Computed values

RPBE predicts that spinel zinc thiochromite [Fd-3m, cubic] (remark: the highest of several) has a LO phonon at Γ of 360 cm⁻¹.
LDA gives scheelite strontium tungsten oxide (remark: the highest of several in any direction) a LO phonon at Γ of 903 cm⁻¹.